Computed values

| crystal | case | theory | remark | -1/-2 trap level above the valence band edge of amorphous HfO₂ [eV] | depth of the (-1/-2) defect level below the conduction band edge of amorphous HfO₂ [eV] | -1/-2 trap level above the valence band edge of amorphous SiO₂ [eV] | depth of the (-1/-2) defect level below the conduction band edge of amorphous SiO₂ [eV] |
|---|---|---|---|---|---|---|---|
| regular Si atom (as a self-trapping site) near the interface of amorphous HfO2 on amorphous SiO2 | 2.2 Å from interface 1 in a-SiO₂, coordinated by 4 O | HSE06 | one site in one model; a metastable level; this method missed its lab check | 5.30 | 0.25 | 6.11 | 1.36 |